Simulation summary

* Ti3VC2Si2 [Pmm2]: r2SCAN meta-GGA calculated density 4.315 g/cm3, mean NN distance 2.194 Å, lattice parameter along the a axis 2.978 Å, cell parameter along the b axis 5.609 Å, lattice constant c 6.329 Å, average distance from the V site to its 2 nearest neighbors 2.036 Å